Computed values

PET-OMat-S (machine-learned potential) run on TiGaAl (space group I4_1/amd, tetragonal) finished: elastic constant C44 = 73.95 GPa, VRH Poisson's ratio = 0.224, longitudinal wave velocity of the polycrystalline aggregate = 6.227 km s⁻¹, speed of sound (shear waves, polycrystal) = 3.714 km s⁻¹, θD from the mean sound velocity = 486.7 K
EAM (force field) run on NiCu4Al2 (space group R3m, rhombohedral) finished: elastic constant C44 = 19.75 GPa, VRH Poisson's ratio = 0.372, longitudinal wave velocity of the polycrystalline aggregate = 4.052 km s⁻¹, speed of sound (shear waves, polycrystal) = 1.827 km s⁻¹, θD from the mean sound velocity = 260.1 K
SevenNet-0 (machine-learned potential) run on Ni2CuIn2 (space group P-3m1, trigonal) finished: elastic constant C44 = 31.76 GPa, VRH Poisson's ratio = 0.400, longitudinal wave velocity of the polycrystalline aggregate = 4.277 km s⁻¹, speed of sound (shear waves, polycrystal) = 1.745 km s⁻¹, θD from the mean sound velocity = 233.1 K
MACE-MPA-0 (machine-learned potential) run on Mn6Ge2P (space group P-62m) finished: elastic constant C44 = 101.8 GPa, VRH Poisson's ratio = 0.271, longitudinal wave velocity of the polycrystalline aggregate = 5.432 km s⁻¹, speed of sound (shear waves, polycrystal) = 3.046 km s⁻¹, θD from the mean sound velocity = 430.1 K
SevenNet-0 (machine-learned potential) run on MnFe7Pt3Ni3 (space group P4mm, tetragonal) (remark: doubtful: the cell is unstable against strain in DFT) finished: elastic constant C44 = 85.13 GPa, VRH Poisson's ratio = 0.345
HSE06 hybrid DFT run on rutile TiO2 finished: elastic constant C44 = 132.5 GPa, VRH Poisson's ratio = 0.277, longitudinal wave velocity of the polycrystalline aggregate = 9.775 km s⁻¹, speed of sound (shear waves, polycrystal) = 5.431 km s⁻¹, θD from the mean sound velocity = 827.7 K; vs measured: C44 = 125 GPa (rutile, single crystal, 293 K), Poisson's ratio = 0.278 (rutile, single crystal, 298 K, Hill average from single-crystal constants, ultrasonic pulse), longitudinal speed of sound = 9.26 km/s (rutile, polycrystal, Hill average from single-crystal data), transverse speed of sound = 5.14 km/s (rutile, polycrystal), Debye temperature = 752 K (rutile, 350 to 700 K, calorimetric, average from high-temperature heat capacity, heat capacity Debye fit)
PET-OMat-S+D3(BJ) (machine-learned potential) run on Ga6TeSe2S3 (space group P3m1, trigonal) finished: elastic constant C44 = 9.26 GPa, VRH Poisson's ratio = 0.249
GGA-PBEsol run on CaYAsS (space group R3m) finished: elastic constant C44 = 53.15 GPa, VRH Poisson's ratio = 0.221, longitudinal wave velocity of the polycrystalline aggregate = 5.513 km s⁻¹, speed of sound (shear waves, polycrystal) = 3.301 km s⁻¹, θD from the mean sound velocity = 380.4 K
EAM (force field) run on Ta3Ag2 (space group I4/mmm, tetragonal) (remark: doubtful: it relaxed to a cell whose proportions differ from the given one's by over 8%) finished: elastic constant C44 = 73.95 GPa, VRH Poisson's ratio = 0.350, longitudinal wave velocity of the polycrystalline aggregate = 3.818 km s⁻¹, speed of sound (shear waves, polycrystal) = 1.833 km s⁻¹, θD from the mean sound velocity = 232.9 K
Stillinger-Weber (force field) run on Zn6Se5Te (space group P31m, trigonal) finished: elastic constant C44 = 28.91 GPa, VRH Poisson's ratio = 0.302, longitudinal wave velocity of the polycrystalline aggregate = 4.581 km s⁻¹, speed of sound (shear waves, polycrystal) = 2.437 km s⁻¹, θD from the mean sound velocity = 281.9 K
SevenNet-l3i5 (machine-learned potential) run on K2HfF6 (space group P-62m, hexagonal) finished: elastic constant C44 = 15.11 GPa, VRH Poisson's ratio = 0.299, longitudinal wave velocity of the polycrystalline aggregate = 4.105 km s⁻¹, speed of sound (shear waves, polycrystal) = 2.200 km s⁻¹, θD from the mean sound velocity = 300.9 K
EAM (force field) run on Au3Cu2 (space group I4/mmm, tetragonal) finished: elastic constant C44 = 59.32 GPa, VRH Poisson's ratio = 0.406, longitudinal wave velocity of the polycrystalline aggregate = 3.888 km s⁻¹, speed of sound (shear waves, polycrystal) = 1.547 km s⁻¹, θD from the mean sound velocity = 213.6 K